When tetragonal Au$_{4}$Ga$_{3}$Sb in I4/mmm, No. 139 is calculated with DFT-PBEsol, the density of states within about 0.2 eV of the Fermi energy is 0.403 states/eV per atom.